First-principles data

scandium indium aluminum nitride (Sc2In3AlN6) [No. 65], in the Sc2Ga3AlN6 lattice by DD-PBE0 -> computed electronic band gap 2.83 eV
ordered K0.5Na0.5MgAs [No. 99] by MN15 -> computed electronic band gap 2.93 eV
intermetallic WCu2 [No. 191] by r2SCAN -> computed electronic band gap 0.00 eV
Tl3SeCl [No. 12] by HISS+SOC -> computed electronic band gap 0.62 eV
SbScSe2Te [No. 8] by HSE06+D3(BJ) -> computed electronic band gap 0.89 eV
ScZnAg2 [P4mm], on the lattice of ScAuAg2 by HSE06 -> computed electronic band gap 0.00 eV
NiAsS [No. 31] by HSE06 -> computed electronic band gap 0.00 eV
intermetallic Sr4PtAu [No. 123] by HSE06 -> computed electronic band gap 0.00 eV
mercury bromide (HgBr2) [No. 156], in the CdBr2 lattice by HSE06 -> computed electronic band gap 2.41 eV; vs experiment: unstrained HgBr2 (Cmc21): band gap = 3.6 eV
NH4At [P-43m] by r2SCAN+D4 -> computed electronic band gap 2.97 eV
2H-BaNiO3, (10-10) biaxial strain, ε∥ = +1.5%, ε⊥ = 0 by vdW-DF-C09 -> computed electronic band gap 0.94 eV
RbLiZnO2 [P3m1] by HSE06 -> computed electronic band gap 3.38 eV